tetragonal Cs1 Na1 Po1 (#129) | hybrid DFT (HSE06) | theoretical bandgap 2.1 eV
C12H12N2Te2 (P-1), at 6 GPa | rVV10 | mh* (harmonic average over directions) 0.706 m0
trigonal Bi1 I6 K1 Mg1 (#149), (0001) biaxial strain, ε = +0.5% | TASK | theoretical minimum direct band gap 3.887 eV
tetragonal Ba2 Ge1 O6 Pb1 (#123) | SevenNet-l3i5 (machine-learned potential) | C44 70.73 GPa | ν_VRH 0.225 | vL (polycrystal) 5.303 km s⁻¹ | speed of sound (shear waves, polycrystal) 3.158 km s⁻¹ | ΘD (elastic) 425.2 K